{"formula": "amorphous HfO2 with 6.7 OH per 100 Å² of surface", "case": "1-octanethiol adsorbed, supercell area 2.39 nm², p_gas = 10 Pa", "xc": "transition-state theory on ωB97M-V//r2SCAN+rVV10", "remark": "not checked against measurements; one patch of a glass that a learned potential made", "log10 of the fractional coverage of physisorbed or chemisorbed intact molecules in equilibrium with the gas at 250 °C, not counting reactions": -0.5}
{"formula": "amorphous Al2O3 with 7.2 OH per 100 Å² of surface", "case": "reaction C5H7O2* + H2O → Hacac + OH* at a full inhibitor layer of acetylacetone (enol) (bound by Hacac + OH* → C5H7O2* + H2O; 3.6 per nm²), supercell area 1.11 nm², p_gas = 10 Pa", "xc": "transition-state theory on optB88-vdW//r2SCAN+rVV10", "remark": "r2SCAN+rVV10 missed its lab check on layers' densities and losses; one patch of a glass that a learned potential made; the loss may only thin the layer; the slab has a lower form; the top comes before the co-reactant splits", "log10 of the site-normalized net reaction rate in s⁻¹ at 150 °C, with competing channels neglected": -4.5, "log10 of the site-normalized net reaction rate in s⁻¹ at 250 °C, with competing channels neglected": -3.3, "log10 of the site-normalized net reaction rate in s⁻¹ at 350 °C, with competing channels neglected": -2.5, "log10 of the site-normalized net reaction rate in s⁻¹ at 450 °C, with competing channels neglected": -1.9}